crystal  system  theory  remark  segregation energy from its most stable form, off the lattice sites beside an empty Si site, in bulk TiSi2 (negative if bound) [eV]
C substituting for Si at the coincidence interface of C54 TiSi2(001) with bcc Ta(110)  substituting for Si 0.3 Å from the interface plane, one solute atom per 1.18 nm², matched at 6:15 surface cells, rotated by 10.7°, Ta strained by 1.6% and 0.2%, with a the shortest axis and c the longest  r2SCAN  not checked against measurements; an idealized interface, with no sites tried inside the Ta; a lower, rearranged form isn't counted; the solute relaxes over 1 Å off that site  -2.40